Computed values

[GeCl(H$_2$O)$_2$]⁺ cation in water, trigonal pyramidal, S = 0 by ωB97M-V/SMD//B3LYP-D4 with no outer waters → net atomic charge of germanium from intrinsic atomic orbitals 0.89 e, IAO charge on the Cl ligand -0.40 e, mean IAO partial charge on the H₂O ligands 0.26 e, q$_{IAO}$(most positive H) 0.456 e
[Ge(C$_6$H$_4$O$_2$)(OH)$_2$(H$_2$O)](aq), trigonal bipyramidal, singlet, ligand bound by 2 phenolic O; ligand, in any protonation state: catecholate by ωB97M-V/SMD//B3LYP-D4 with no outer waters → net atomic charge of germanium from intrinsic atomic orbitals 1.74 e, intrinsic atomic orbital charge on the catecholate ligand -1.08 e, mean IAO partial charge on the OH ligands -0.45 e, net charge on the water ligand from IAO population analysis 0.24 e, q$_{IAO}$(most positive H) 0.451 e
[Ge(OH)$_4$](aq), tetrahedral geometry, singlet state by ωB97M-V/SMD//B3LYP-D4 with no outer waters → net atomic charge of germanium from intrinsic atomic orbitals 1.80 e, mean IAO partial charge on the OH ligands -0.45 e, q$_{IAO}$(most positive H) 0.421 e
aqueous [Ge(C2H3O2)(OH)3(H2O)], trigonal bipyramidal, singlet, ligand bound by 1 carboxyl O; ligand, in any protonation state: acetate by ωB97M-V/SMD//B3LYP-D4 with no outer waters → net atomic charge of germanium from intrinsic atomic orbitals 1.74 e, intrinsic atomic orbital charge on the acetate ligand -0.54 e, mean IAO partial charge on the OH ligands -0.47 e, net charge on the water ligand from IAO population analysis 0.22 e, q$_{IAO}$(most positive H) 0.447 e